With BEEF-vdW on rev-vdW-DF2 geometries, we obtain for an ordered monolayer of the thiol C11H22S (R-SH → RS* + ½ H2, R = undec-10-enyl) on pristine (110) facet of W (4.04 molecules/nm², 2 per cell) (remark: not checked against measurements) an energy change per molecule on reaction of the gas with the uncoated surface (negative if energy is released) of -2.77 eV and a surface work function prior to functionalisation of 5.07 eV.
With rev-vdW-DF2, we obtain for an ordered monolayer of the sulfonic acid C6H6O3S (R-SO3H → RSO3* + H*, R = phenyl, H* on a surface anion) on bare monoclinic HfO2(-111) (4.58 molecules per nm², 2 per cell) (remark: not checked against measurements) an energy change per molecule on reaction of the gas with the uncoated surface (negative if energy is released) of -2.55 eV and a SAM formation energy per area vs the unfunctionalized surface and gas-phase precursor (favorable when negative) of -11.7 eV/nm².
Calculations on an ordered monolayer of the thiol C11H24OS (R-SH → RS* + H*, R = 11-hydroxyundecyl, H* on a surface anion) on TiO2(101) (anatase, clean surface) (3.45 molecules/nm², 2 per cell) with BEEF-vdW on rev-vdW-DF2 geometries (remark: not checked against measurements; protons moved, so the layer isn't quite the equation's product) yield an energy change per molecule on reaction of the gas with the uncoated surface (negative if energy is released) of -1.28 eV.
Calculations on an ordered monolayer of the sulfonic acid C10H5F17O3S (R-SO3H → RSO3* + ½ H2, R = 1H,1H,2H,2H-perfluorodecyl) on pristine (111) facet of Cu (3.04 molecules/nm², 1 per cell) with optB88-vdW on rev-vdW-DF2 geometries (remark: not checked against measurements) yield an energy change per molecule on reaction of the gas with the uncoated surface (negative if energy is released) of -2.19 eV.